[r2SCAN meta-GGA] rhombohedral LaAlO₃, N interstitial (Nᵢ): d_min(N–O), q = +3 = 1.39 Å, d_min(N–O), q = +2 = 1.36 Å, d_min(N–O), q = +1 = 1.46 Å, d_min(N–O), q = 0 = 1.34 Å, d_min(N–O), q = -1 = 1.43 Å